Computed values

Crystal	Symmetry	Case	Theory	Remark	Result
Al2S2Se	Immm, orthorhombic	-	DFT (PBEsol)	without LO-TO splitting	maximum zone-center phonon frequency (no LO-TO splitting) 391 cm-1
Ag5Co	Cmmm, orthorhombic	at the lattice parameters of PtAg5	r2SCAN meta-GGA	-	calculated VBM–CBM gap 0.00 eV
CdGa2Zr	P4/mmm, tetragonal	pressurized to 1.5 GPa	HISS	-	volume per atom 17.9 Å³ per atom
CdPbSnTe3	Imm2, orthorhombic	-	HSE06 hybrid DFT	-	density of states N(E) averaged over approximately EF ± 0.2 eV 0.067 states/eV per atom
L10 MnPd	-	under biaxial strain of +1% in the (001) plane, other dimensions fixed	r2SCAN meta-GGA	-	average distance from each atom to its closest neighbor 2.726 angstrom; distance from palladium to the closest atom in its first coordination shell 2.726 angstrom; d_max from Pd to its first coordination shell 2.920 angstrom
Si3Sn	R3m, rhombohedral	-	DFT (PBEsol)	-	volume per atom 23.3 Å³ per atom
Ge3Si2Sn3	P3m1, trigonal	-	r2SCAN+SOC	-	ΔEf 0.10 eV atom⁻¹
CoPt2Sn	P4/mmm, tetragonal	at the lattice parameters of RhPt2Sn	DFT (PBEsol)	without LO-TO splitting	maximum zone-center phonon frequency (no LO-TO splitting) 182 cm-1